RuCl₂(CO)₃* + AlH₂* → RuCl(CO)₃* + AlH₂Cl* step on the (100) surface of RuAl with Al termination; harmonic transition-state theory on r²SCAN+rVV10//rev-vdW-DF2 (remark: the same calculation in rev-vdW-DF2 missed its lab check on barriers; only an estimate, as no saddle converged); 200 °C forward rate constant per site at unit coverages, log10(k/s⁻¹) 5.7; 300 °C forward rate constant per site at unit coverages, log10(k/s⁻¹) 7.0; 400 °C forward rate constant per site at unit coverages, log10(k/s⁻¹) 7.9; lg(k_rev/s⁻¹) at 300 °C, site-normalised, unit coverages -2.6
gas-phase dissociative ionization e⁻ + HfF4(PMe3) → HfF4 + PMe3⁺ + 2 e⁻; PBE0-D3(BJ)//ωB97X-D3(BJ) (remark: not checked against measurements); minimum energy thermochemically required for the reaction at 0 K 8.52 eV